Simulation summary

indium antimonide-I, -2% biaxial strain in the (111) plane by PBE+D4 -> E_strained − E_unstrained 7.728 meV atom⁻¹, mean in-plane stress (negative in compression) -1.824 GPa
In4 S2 Se1 Te1 (P3m1), +1.5% biaxial strain in the (0001) plane by PBE+D3(BJ) -> E_strained − E_unstrained 2.758 meV atom⁻¹, mean in-plane stress (negative in compression) 0.984 GPa
Mo1 Nb1 O5 (Amm2), -1% uniaxial strain along [001] by SevenNet-0 (machine-learned potential) -> E_strained − E_unstrained 0.852 meV atom⁻¹, σ (uniaxial, tension positive) -1.934 GPa
Chevrel-phase LiMo₆Se₈, -4.5% biaxial strain in the (0001) plane, other dimensions held by PET-MAD-S 1.6 (machine-learned potential) -> E_strained − E_unstrained 23.59 meV atom⁻¹, mean in-plane stress (negative in compression) -4.591 GPa
As1 Nb3 P2 (Cm), -1% biaxial strain in the (010) plane by PBEsol -> E_strained − E_unstrained 2.921 meV atom⁻¹, mean in-plane stress (negative in compression) -2.864 GPa
C1 N1 Ti2 (P4/mmm), +0.8% uniaxial strain along [100] by PET-MAD-S 1.6 (machine-learned potential) -> E_strained − E_unstrained 0.796 meV atom⁻¹, σ (uniaxial, tension positive) 3.182 GPa
Mo1 S2 Te2 W1 (P6̄m2), +1% uniaxial strain along [0001], other dimensions held by PET-OMAD-S+D3(BJ) (machine-learned potential) -> E_strained − E_unstrained 0.644 meV atom⁻¹, σ (uniaxial, tension positive) 0.990 GPa
Se4 Ti1 Zr1, two-dimensional (2D) nanosheet, +0.8% biaxial strain in its plane by LDA (remark: doubtful: it includes the strain energy of another functional's geometry) -> E_strained − E_unstrained 9.066 meV atom⁻¹
ScInN2 (P-6m2), +3.6% uniaxial strain along [0001] by PBEsol -> E_strained − E_unstrained 9.340 meV atom⁻¹, σ (uniaxial, tension positive) 5.821 GPa
Al2 Se1 Te1 (R3m), +1.5% shear strain between [11-20] and [0001] by SevenNet-l3i5+D3(BJ) (machine-learned potential) -> E_strained − E_unstrained 0.149 meV atom⁻¹, shearing stress 0.111 GPa
24R-silicon carbide (R3m), -1.5% biaxial strain in the (0001) plane by Tersoff (force field) -> E_strained − E_unstrained 8.918 meV atom⁻¹, mean in-plane stress (negative in compression) -9.714 GPa
RhAl3 (Pm-3m), +2% uniaxial strain along [111] by PET-OMat-S (machine-learned potential) -> E_strained − E_unstrained 2.215 meV atom⁻¹, σ (uniaxial, tension positive) 2.342 GPa
hexagonal vanadium diboride, -3% biaxial strain in the (0001) plane by MACE-MPA-0 (machine-learned potential) -> E_strained − E_unstrained 33.73 meV atom⁻¹, mean in-plane stress (negative in compression) -24.29 GPa
vanadium dioxide(B), +0.8% biaxial strain in the (001) plane by PET-OMat-S (machine-learned potential) -> E_strained − E_unstrained 1.368 meV atom⁻¹, mean in-plane stress (negative in compression) 2.150 GPa
Mg6 Se8 Sn1 Zn1 (C2/m), -2% biaxial strain in the (001) plane by MACE-MPA-0 (machine-learned potential) -> E_strained − E_unstrained 6.481 meV atom⁻¹, mean in-plane stress (negative in compression) -2.469 GPa
Hg1 S2 Se2 Zn3 (Cm), +1.5% uniaxial strain along [100], other dimensions held by MACE-MPA-0 (machine-learned potential) -> E_strained − E_unstrained 1.606 meV atom⁻¹, σ (uniaxial, tension positive) 1.442 GPa